DFT results

revM06 gives SrAl4O7 (strontium aluminum oxide) in No. 15 a calculated largest energy gap near the Fermi level of 7.343 eV and a calculated ε(lowest unoccupied) − ε(highest occupied) of 7.343 eV. As measured, SrAl4O7 (C2/c) has an optical gap of 5.11 eV (powder, doped with 15% Dy3+, combustion synthesis, UV absorption).
DFT (PBEsol) predicts that N substituting for O (next to 1 Fe) in K2NaFeO3 in Cmme (1 in 12) has a ΔE_sub of 3.92 eV.
r2SCAN meta-GGA predicts that a neutral Co monovacancy (V(Co)) in CaCo4P2 (calcium cobalt phosphide) in No. 136 (28 atoms per supercell) (remark: doubtful: the cells may be in different spin or electronic states, so their differences needn't come from the stated change) has a D(E) averaged from about 0.4 eV below to about 0.4 eV above EF of 0.701 states/eV per atom and a total spin magnetic moment of the cell of 11.69 μB.
PET-OMAD-S (machine-learned potential) gives a Li-for-Mg substitution (Li(Mg)) (site 2 of 3) in ordered BaMg2In0.5Ga1.5 in No. 115 (1 out of 16) a ΔE_sub of 0.28 eV.
r2SCAN meta-GGA gives a (010) slab of ordered W0.5Mo0.5Ge2 in No. 65 (12.3 Å thick film) a workfunction of 4.51 eV.
OFR2 gives a neutral La monovacancy (V(La)) in LaPtSb (lanthanum platinum antimonide) in No. 186 (24-site supercell, all Δμ = 0 relative to the elemental phases) (remark: doubtful: the cell isn't fully relaxed) a ΔEf of 4.63 eV.
SevenNet-l3i5 (machine-learned potential) predicts that a neutral Zn vacancy in Ti4ZnN2 in Cmcm (42-atom cell, from the pure elements) has a ΔEf of 0.92 eV.
DFT (PBEsol) gives a (100) slab of ZnTa2O6 (zinc tantalum oxide) in No. 44 (8.4 Å thick film) an E_surf of 1.13 J m⁻².
r2SCAN meta-GGA gives Ta5W4Al intermetallic in No. 123 a volume of 16.8 Å³ per atom.
HSE06 hybrid DFT predicts that Sb3O4Cl in P2/c has a calculated largest energy gap near the Fermi level of 3.920 eV and a calculated ε(lowest unoccupied) − ε(highest occupied) of 3.920 eV.
N12-SX gives a (110) slab of MgScGa intermetallic in No. 216 (9.0 Å thick film) a calculated direct gap Eg,dir of 0.367 eV.
DFT (PBEsol) gives a neutral Al monovacancy (V(Al)) in TiGaAl intermetallic in No. 141 (24 atoms per supercell) a D(E) averaged from about 0.4 eV below to about 0.4 eV above EF of 0.511 states/eV per atom.
AM05 predicts that Mo substituting for V in A15 V3Sn in Pm-3n (16.7% Mo) has a D(E) averaged from about 0.4 eV below to about 0.4 eV above EF of 1.196 states/eV per atom.
HSE06 hybrid DFT gives a (110) slab of KAg3Te2 (potassium silver telluride) in No. 12 (4.3 Å thick film) a calculated direct gap Eg,dir of 2.593 eV.
rev-vdW-DF2 predicts that a neutral Tl vacancy (8-fold site) in Pd3Tl2Se2 in R-3m (28-atom cell, from the pure elements) (remark: doubtful: it includes the strain energy of another functional's geometry) has a ΔEf of 1.57 eV.
HISS predicts that a sheet of Sn3ZnO4 (tin zinc oxide) in No. 38 (1L) (remark: doubtful) has a conduction band minimum below the vacuum level of 1.92 eV.
HSE06 hybrid DFT gives an O-for-N substitution (O(N)) (site 1 of 7) in Ta3Nb4N7 (tantalum niobium nitride) in No. 38 (7.14% O-doped) a D(E) averaged from about 0.4 eV below to about 0.4 eV above EF of 0.097 states/eV per atom.
r2SCAN meta-GGA predicts that a sheet of Mo1 Re1 S3 Se1 in No. 10 (2 monolayers) has a workfunction of 4.36 eV.
r2SCAN+SOC predicts that a Sb-for-P substitution (Sb(P)) in Ag3 P1 S4 in No. 31 (1 out of 4) has a ΔE_sub of 0.81 eV.
rev-vdW-DF2 predicts that a (100) slab of Ag8Ga intermetallic in No. 139 (8.5 Å thick film) (remark: doubtful: it includes the strain energy of another functional's geometry) has an E_surf of 1.15 J m⁻².
HSE06 hybrid DFT gives CdHfN2 (cadmium hafnium nitride) in No. 156 a CBM effective mass of 0.25 m0.
HSE06 hybrid DFT predicts that a neutral Zn monovacancy (V(Zn)) (site 2 of 5) in Cd2 S6 Te1 Zn5 in No. 160 (42 atoms per supercell) (remark: doubtful: the moment doesn't fit the electron count, so bands are partly filled on this k-mesh) has a calculated largest energy gap near the Fermi level of 1.185 eV, a calculated ε(lowest unoccupied) − ε(highest occupied) of 0.000 eV, a total spin magnetic moment of the cell of 1 μB and a max. atomic spin moment ms of 0.388 μB.
AM05+U gives a neutral O monovacancy (V(O)) (next to 1 Cd and 3 Sc) in ordered Sc2Cd0.5Zn0.5O4 in No. 216 (28 atoms per supercell) a calculated largest energy gap near the Fermi level of 1.709 eV and a calculated ε(lowest unoccupied) − ε(highest occupied) of 1.709 eV.
DFT-LDA predicts that a (111) film of DyAl3 (about 7 Å thick) has a calculated bandgap of 0.00 eV.